Simulation summary

Nd<sub>2</sub>VO<sub>8</sub>P [Pc, monoclinic] | r²SCAN | formation energy from the elements: -3.23 eV atom⁻¹
NaLi2Br3 [Cmc21] | DD-RSH-CAM with spin-orbit coupling | calculated DD-RSH-CAM minimum direct gap minus fundamental gap: 0.00 eV
InBaLiAs<sub>2</sub> [P2<sub>1</sub>/c, monoclinic] | r²SCAN+rVV10 | density: 5.09 g cm⁻³ | energy relative to the most stable decomposition products: -54 meV atom⁻¹ | cohesive energy: 3.50 eV atom⁻¹
In<sub>2</sub>Tl<sub>2</sub>Ba [I4/mmm, tetragonal] | r²SCAN | density: 8.10 g cm⁻³ | energy relative to the most stable decomposition products: 52 meV atom⁻¹ | cohesive energy: 2.57 eV atom⁻¹ | electronic density of states at the Fermi level N(E<sub>F</sub>): 0.26 per eV per atom
Hg<sub>2</sub>Zn<sub>2</sub>S<sub>3</sub>O<sub>12</sub> [C2/c, monoclinic] | r²SCAN+rVV10 | density: 5.37 g cm⁻³ | energy relative to the most stable decomposition products: 49 meV atom⁻¹ | cohesive energy: 3.91 eV atom⁻¹
Hg<sub>2</sub>GeO<sub>4</sub> [Fddd, orthorhombic] | r²SCAN | formation energy from the elements: -1.01 eV atom⁻¹
BeNaH<sub>3</sub> [R-3c, rhombohedral] | HSE (remark: without LO-TO splitting) | highest-frequency Γ mode without LO–TO splitting: 1832 cm-1
HfLi<sub>8</sub>O<sub>6</sub> [R-3, rhombohedral] | r²SCAN | density: 4.17 g cm⁻³ | energy relative to the most stable decomposition products: -1 meV atom⁻¹ | cohesive energy: 4.80 eV atom⁻¹
PtLaSi [P-6m2, hexagonal] | r²SCAN | ω<sub>max</sub>(Γ) without LO-TO splitting: 311 cm-1
SnInLiSe<sub>4</sub> [I-4, tetragonal] | r²SCAN+rVV10 | formation energy from the elements: -0.75 eV atom⁻¹
CaBC5 [Amm2] | r²SCAN | magnetization M: 0.00 μB per atom
Ga<sub>3</sub>Rb [I-4m2, tetragonal] | r²SCAN with independent particles and r²SCAN's gap, where absorption reaches 1 per μm (remark: by direct transitions alone, 0.19 eV above the indirect gap) | absorption onset (α = 1 μm⁻¹): 0.63 eV
diboron trioxide (B<sub>2</sub>O<sub>3</sub>) [Fdd2, orthorhombic] | HSE | calculated E<sub>g</sub>: 7.51 eV; vs measured: B2O3 (amorphous): optical gap 7.2 eV
KGeIO<sub>6</sub> [P312, trigonal] | r²SCAN | hydrostatic piezoelectric strain constant: 0.0 pC/N | maximum shear piezoelectric coefficient: 1.8 pC/N | largest squared coupling factor of the thickness-shear mode: 0.0 %
NaHgAs [Pbcm] | HSE | calculated E<sub>g</sub>: 1.61 eV
GaZnMg [P-6m2, hexagonal] | r²SCAN | average volume per atom: 17.5 Å³ per atom
La<sub>2</sub>CF [P-3m1, trigonal] | r²SCAN | calculated E<sub>g</sub>: 0.00 eV
PtTeSe [P3m1, trigonal] | rev-vdW-DF2 | density: 9.82 g cm⁻³ | energy relative to the most stable decomposition products: 7 meV atom⁻¹ | electronic density of states at the Fermi level N(E<sub>F</sub>): 0.35 per eV per atom
Ba2Zn2As2O [P-6m2] | G0W0 from r²SCAN (with r²SCAN's spin-orbit coupling added) | calculated smallest direct gap from G0W0 with spin-orbit coupling: 1.18 eV | calculated G0W0+SOC direct–fundamental gap difference: 0.00 eV
CrScS<sub>3</sub> [C2, monoclinic] | r²SCAN | maximum atomic magnetic moment μ<sub>max</sub>: 2.75 Bohr magnetons | J<sub>s</sub>: 0.00 T | FM stabilisation energy against the most favourable competing order: -10.8 meV per magnetic atom
Bi<sub>2</sub>CaLi<sub>4</sub> [R-3m, rhombohedral] | r²SCAN's bands fitted to HSE06's (with spin-orbit coupling) | HSE06+SOC band gap of the bands used (negative for band overlap): 0.36 eV
BeLi<sub>2</sub>SiS<sub>4</sub> [I-4, tetragonal] | HSE | average volume per atom: 17.7 Å³ per atom
Ir<sub>3</sub>Mg<sub>2</sub>Ge [P-3m1, trigonal] | r²SCAN | density: 13.62 g cm⁻³ | energy relative to the most stable decomposition products: -8 meV atom⁻¹ | cohesive energy: 5.22 eV atom⁻¹ | electronic density of states at the Fermi level N(E<sub>F</sub>): 0.19 per eV per atom
Rh<sub>8</sub>TiHf<sub>3</sub>Mg<sub>4</sub> [Pm-3m, cubic], wavelength: 633, thickness: 10 | GGA-PBEsol | CIE b*: -9 | C* (CIE L*C*h): 9 | solar absorptance α<sub>s</sub> (flat surface): 42 % | visible light transmittance of a film 10 nm thick: 38 % | hyperbolic bandwidth: 0.00 eV | difference in reflectivity between polarization directions at a wavelength of 633 nm: 0 points